- ZnSc$_2$HfO$_6$ [R$\bar{3}$]: MACE-MPA-0 (machine-learned potential) V/N 12.6 Å^3/atom
- ordered Mg$_{0.5}$Cd$_{0.5}$SnAs$_2$ [I$\bar{4}$]: PET-OMat-S (machine-learned potential) V/N 29.1 Å^3/atom
- MnPtO$_3$ [R$\bar{3}$]: DFT (r2SCAN) V/N 11.3 Å^3/atom
- Ti$_2$VPd [P4$_2$/mmc]: DFT (r2SCAN) V/N 15.1 Å^3/atom
- NbCoSi [F$\bar{4}$3m]: SevenNet-0 (machine-learned potential) V/N 15.0 Å^3/atom
- Rb$_2$KTeH [P4/mmm]: BLYP V/N 36.8 Å^3/atom
- CaZrSiGeO$_7$ [P1]: MACE-MPA-0 (machine-learned potential) V/N 13.5 Å^3/atom
- Si$_3$GeSn$_2$ [I$\bar{4}$m2], biaxially strained by +3% in the (001) plane: DFT (r2SCAN) V/N 26.1 Å^3/atom
- Mn$_8$CN [Fm$\bar{3}$m]: DFT-PBEsol (remark: doubtful) V/N 10.1 Å^3/atom
- PtSe [P42/mmc]: DFT (r2SCAN) V/N 21.6 Å^3/atom
- ordered In$_{0.5}$Ga$_{0.5}$P [Cmmm]: PBEsol+D3 V/N 23.8 Å^3/atom
- Fr$_2$Ga$_2$P$_2$O [C2/m]: PET-MAD-S 1.6 (machine-learned potential) V/N 26.3 Å^3/atom